DFT results

1. orthorhombic Al₃Sc₂ (space group Fdd2, no. 43): r2SCAN plasma frequency 3.18 eV, RMS Fermi velocity 3.24 ×10⁵ m/s, resistivity–mean free path product (ρλ) 16.5 ×10⁻¹⁶ Ω m², plasma frequency along the direction where it is lowest 2.63 eV, largest principal plasma frequency 3.47 eV, electrical resistivity times electron mean free path (ρ·λ) for transport along the best axis 14.3 ×10⁻¹⁶ Ω m²